Calculated properties

α-cristobalite SiO$_{2}$(101) surface with 4.9 single silanol groups per nm², band of the O-C stretch of CH3 bonded to O (the lower in wavenumber of 2 such; one mode per cell) at the reacting site after the step O-Hf(OMe)3* → O-HfH(OMe)2* + H2C=O (earlier: Hf(OMe)4 monomer binds at O-H and loses OMe as MeOH), computational cell 1.6 nm² in area by DFT-PBEsol (remark: such values missed their lab check in r2SCAN+rVV10; another conformer than in r2SCAN+rVV10; the product may have lower forms) → wave number (harmonic) 1063 cm⁻¹